Formula; Case; Functional; Remark; Result
bare Si(100), with buckled dimers (p(2×2)); one impact of a neutral 5 eV H atom, incident along the normal, aimed at a point 0.1 Å from the highest Si atom, on a line that passes 0.10 Å from Si at the top and 1.82 Å from Si 1.4 Å below the top, slab at 0 K, depths below the host's highest atom, negative above it; r2SCAN molecular dynamics; one trajectory, not a mean; "depth of the projectile at t = 0.3 fs -3.06 angstrom; depth of the projectile at t = 2.3 fs -2.43 angstrom; depth of the projectile at t = 4.1 fs -1.79 angstrom; depth of the projectile at t = 5.8 fs -1.16 angstrom; depth of the projectile at t = 6.9 fs -0.90 angstrom; depth of the projectile at t = 8.7 fs -1.29 angstrom"
clean W(100); one impact of a neutral 15 eV He atom, incident along the normal, on a line that passes 0.81 Å from W at the top and 1.67 Å from W 1.5 Å below the top, slab at 0 K, depths below the host's highest atom, negative above it; r2SCAN molecular dynamics; one trajectory, not a mean; "depth of the projectile at t = 14.1 fs -0.60 angstrom; depth of the projectile at t = 16.8 fs -0.55 angstrom; depth of the projectile at t = 22.5 fs -0.63 angstrom; depth of the projectile at t = 28.5 fs -1.54 angstrom; depth of the projectile at t = 31.1 fs -2.08 angstrom; depth of the projectile at t = 36.1 fs -3.16 angstrom"
bare Pt(111); one impact of a neutral 14.3 eV Xe atom, incident at 45° from the normal, on a line that passes 1.61 Å from Pt at the top and 1.20 Å from Pt at the top, slab at 0 K, depths below the host's highest atom, negative above it; r2SCAN molecular dynamics; one trajectory, not a mean; "depth of the projectile at t = 90.1 fs -1.66 angstrom; depth of the projectile at t = 104.3 fs -1.54 angstrom; depth of the projectile at t = 128.4 fs -1.71 angstrom; depth of the projectile at t = 186 fs -2.78 angstrom; depth of the projectile at t = 242.2 fs -3.95 angstrom; depth of the projectile at t = 279.9 fs -4.73 angstrom"
clean (-111) surface of monoclinic HfO2; one impact of a neutral 25 eV He atom, incident along the normal, aimed at a point 0.1 Å from the highest Hf atom, on a line that passes 1.69 Å from O at the top and 0.10 Å from Hf 0.9 Å below the top, slab at 0 K, depths below the host's highest atom, negative above it; r2SCAN molecular dynamics; one trajectory, not a mean; "depth of the projectile at t = 13.4 fs -1.28 angstrom; depth of the projectile at t = 15.4 fs -1.92 angstrom; depth of the projectile at t = 17.3 fs -2.56 angstrom"
(0001) plane of graphite; one impact of a neutral 48 eV Ar atom, incident along the normal, on a line that passes 0.08 Å from C at the top and 1.36 Å from C at the top, slab at 0 K, depths below the host's highest atom, negative above it; r2SCAN molecular dynamics; one trajectory, not a mean; "depth of the projectile at t = 0.9 fs -3.42 angstrom; depth of the projectile at t = 5.1 fs -2.77 angstrom; depth of the projectile at t = 9.4 fs -2.12 angstrom; depth of the projectile at t = 14 fs -1.48 angstrom; depth of the projectile at t = 18.3 fs -0.98 angstrom; depth of the projectile at t = 20.5 fs -0.80 angstrom"
rearranged form of amorphous SiO2 with F; one impact of a neutral 35 eV Ar atom, incident along the normal, aimed at a point 0.1 Å from the middle of the widest gap between the top atoms, on a line that passes 1.84 Å from F 0.5 Å below the top and 1.56 Å from O 1.2 Å below the top, slab at 0 K, depths below the host's highest atom, negative above it; r2SCAN molecular dynamics; "one trajectory, not a mean; a learned potential made the glass"; "depth of the projectile at t = 33 fs 1.66 angstrom; depth of the projectile at t = 38.9 fs 2.25 angstrom; depth of the projectile at t = 48.6 fs 3.02 angstrom; depth of the projectile at t = 76.9 fs 3.73 angstrom; depth of the projectile at t = 207.7 fs 2.81 angstrom; depth of the projectile at t = 318.2 fs 0.53 angstrom"
monolayer of MoS2; one impact of a neutral 75 eV Ar atom, incident along the normal, aimed at a point 0.1 Å from the middle of the widest gap between the top atoms, on a line that passes 1.73 Å from S at the top and 1.87 Å from S at the top, slab at 0 K, depths below the host's highest atom, negative above it; r2SCAN molecular dynamics; one trajectory, not a mean; "depth of the projectile at t = 0.7 fs -3.27 angstrom; depth of the projectile at t = 4.1 fs -2.62 angstrom; depth of the projectile at t = 7.5 fs -1.97 angstrom; depth of the projectile at t = 11 fs -1.32 angstrom; depth of the projectile at t = 14.6 fs -0.68 angstrom; depth of the projectile at t = 18.5 fs -0.03 angstrom"
clean Cu(111); one impact of a neutral 25 eV Ar atom, incident along the normal, aimed at a point 0.1 Å from the middle of the widest gap between the top atoms, on a line that passes 1.36 Å from Cu at the top and 1.47 Å from Cu at the top, slab at 0 K, depths below the host's highest atom, negative above it; r2SCAN molecular dynamics; one trajectory, not a mean; "depth of the projectile at t = 36.6 fs -0.42 angstrom; depth of the projectile at t = 78.4 fs -0.31 angstrom; depth of the projectile at t = 106.8 fs -0.92 angstrom; depth of the projectile at t = 129.2 fs -1.57 angstrom; depth of the projectile at t = 149.5 fs -2.22 angstrom; depth of the projectile at t = 169.3 fs -2.87 angstrom"
rearranged amorphous Si3N4 with NH2 and NH groups; one impact of a neutral 50 eV Ar atom, incident along the normal, on a line that passes 1.12 Å from N 4.2 Å below the top and 0.41 Å from Si 5.2 Å below the top, slab at 0 K, depths below the host's highest atom, negative above it; r2SCAN molecular dynamics; "one trajectory, not a mean; a learned potential made the glass"; "depth of the projectile at t = 26.2 fs 2.84 angstrom; depth of the projectile at t = 31 fs 3.48 angstrom; depth of the projectile at t = 36.7 fs 4.05 angstrom; depth of the projectile at t = 59.3 fs 4.55 angstrom; depth of the projectile at t = 186.7 fs 3.45 angstrom; depth of the projectile at t = 312.6 fs 1.26 angstrom"
clean Ru(0001); one impact of a neutral 25 eV H atom, incident along the normal, aimed at a point 0.1 Å from the highest Ru atom, on a line that passes 0.10 Å from Ru at the top and 1.48 Å from Ru 2.0 Å below the top, slab at 0 K, depths below the host's highest atom, negative above it; r2SCAN molecular dynamics; "the pseudopotentials make the closest collision's repulsion too high; one trajectory, not a mean; leaves out the loss to the electrons, which may be larger"; "depth of the projectile at t = 0.1 fs -2.81 angstrom; depth of the projectile at t = 1 fs -2.18 angstrom; depth of the projectile at t = 1.9 fs -1.55 angstrom; depth of the projectile at t = 2.8 fs -0.93 angstrom; depth of the projectile at t = 3.3 fs -0.76 angstrom; depth of the projectile at t = 4.4 fs -1.24 angstrom"
bare p(2×2)-reconstructed Si0.5Ge0.5(100) surface with buckled dimers; one impact of a neutral 25 eV Ar atom, incident along the normal, aimed at a point 0.1 Å from the highest atom, which is Ge, on a line that passes 0.09 Å from Ge at the top and 1.84 Å from Ge 1.7 Å below the top, slab at 0 K, depths below the host's highest atom, negative above it; r2SCAN molecular dynamics; one trajectory, not a mean; "depth of the projectile at t = 1.2 fs -3.87 angstrom; depth of the projectile at t = 7.1 fs -3.22 angstrom; depth of the projectile at t = 13.1 fs -2.57 angstrom; depth of the projectile at t = 19.2 fs -1.93 angstrom; depth of the projectile at t = 26.6 fs -1.34 angstrom; depth of the projectile at t = 31.3 fs -1.27 angstrom"